Computed values

optPBE-vdW predicts that Pd2Rh2Ni [Cm, No. 8] (remark: doubtful: it includes the strain energy of another functional's geometry) has an E_mix (ref. Rh4Ni and Pd4Ni, both I4/m) of 57.43 meV atom⁻¹.